Simulation summary

With r²SCAN+rVV10, we obtain for the etch step (*O)3SiF + Cl2(g) → (*O)2SiClF + *OCl (Cl2 breaking the Si-O back bond) on single-silanol-terminated (101) surface of α-cristobalite SiO2 with a hydroxyl density of 4.9 nm⁻² (1.63 nm² slab model) a highest occupied level of the slab relative to the vacuum level before reaction of -8.21 eV, a lowest unoccupied level of the slab relative to the vacuum level before reaction of -1.53 eV and an outward dipole moment of the cell at the TS relative to the unreacted surface of -0.02 e Å.